First-principles data

At the r2SCAN+U level, FeCr$_{4}$F$_{12}$ [Immm] shows a net magnetization of 0.0 μB per atom.

At the r2SCAN meta-GGA level, PuHfF7 [P21] shows a net magnetization of 0.6 μB per atom.

According to r2SCAN meta-GGA, Zr$_{5}$Cr [C2/m] has a net magnetization of 0.0 μB per atom.

At the r2SCAN+rVV10 level, BiPuCl$_{6}$ [R$\bar{3}$] shows a net magnetization of 0.6 μB per atom.

According to r2SCAN+rVV10, Sr$_{4}$Sb$_{2}$N [I4/mmm] has a net magnetization of 0.0 μB per atom.

At the r2SCAN+rVV10 level, K2La2US6 [C2/m] shows a net magnetization of 0.0 μB per atom.

At the r2SCAN meta-GGA level, Nb$_{6}$VPt [Pm$\bar{3}$] shows a net magnetization of 0.2 μB per atom.

According to r2SCAN+U, Cs$_{4}$Ag$_{3}$CuF$_{12}$ [Im$\bar{3}$m] has a net magnetization of 0.0 μB per atom.

According to r2SCAN meta-GGA, Bi2CdNpO8 [Cmmm] has a net magnetization of 0.1 μB per atom.

According to r2SCAN+rVV10, Tl$_{2}$CuCrSe$_{4}$ [C2/c] has a net magnetization of 0.1 μB per atom.

According to r2SCAN+U, Li2CePuF8 [I-4] has a net magnetization of 0.5 μB per atom.

According to r2SCAN meta-GGA, LaTiGe [P4/nmm] has a net magnetization of 0.0 μB per atom.